First-principles data

Ca2PdV2O8 (No. 12) by HSE06 → calculated bandgap 3.54 eV
BeVF4 (No. 63) by r²SCAN+rVV10 → lowest optic-mode frequency ω_opt,min 130 cm^-1
In4Te5 (No. 164) by r²SCAN+rVV10 → bulk modulus K 35 GPa
V2GeSi3 (No. 99) by r2SCAN → theoretical density 5.50 g/cm3, cohesive energy 4.83 eV per atom, DOS at EF 0.387 per eV per atom
CsKAs (R-3m) by r²SCAN+rVV10 → magnetic moment per atom 0.00 μB per atom
orthorhombic silicon(IV) sulfide (No. 72) by Boltzmann equation in r²SCAN+rVV10 → proportion of κL due to wave-like phonon tunnelling at 300 K (Boltzmann equation, r2SCAN) 0.85 %, κL,max/κL,min at 300 K (r2SCAN, BTE) 32.18, 300 K lattice thermal conductivity (LTC) in the lowest-κ direction from r2SCAN Boltzmann transport calculations 1.08 W/(m K), ⟨Γ/ω⟩ (phonon BTE, r2SCAN, 300 K) 1.82 %, average lattice thermal conductivity at 300 K (r2SCAN+rVV10) 12.36 W/(m K)
CuAu3Ga4Te8 (No. 81) by r²SCAN+rVV10 → theoretical density 7.02 g/cm3, cohesive energy 3.23 eV per atom
Na4CdP2 (No. 5), start: r²SCAN, carriers: electrons by G0W0@r²SCAN, with spin-orbit coupling where it matters, averaged at 300 K, over all directions → ⟨me*⟩ (G₀W₀) 0.16 m_0
Mg5ZnSn6Sb12 (No. 82) by r2SCAN → E_form -0.19 eV per atom
SrAs (No. 189) by r²SCAN+rVV10 → theoretical density 4.42 g/cm3, decomposition energy (negative if stable) -23 meV/atom, cohesive energy 3.80 eV per atom
MgZnBe2S4 (No. 82) by HSE06 → magnetic moment per atom 0.00 μB per atom
ZnGe5As2 (P-4m2), temperature: 300 by r2SCAN (remark: without scattering by electrons) → r2SCAN Boltzmann-transport lattice thermal conductivity κl along the best-conducting direction at 300 K 30.36 W/(m K), isotopically pure average lattice thermal conductivity at 300 K (r2SCAN, BTE) 29.35 W/(m K), lattice thermal conductivity κa at 300 K from r2SCAN BTE calculations 30.36 W/(m K), component of the lattice thermal conductivity tensor along b at 300 K (DFT-r2SCAN, BTE) 30.36 W/(m K), lattice thermal conductivity along the c axis at 300 K (BTE, r2SCAN) 21.81 W/(m K)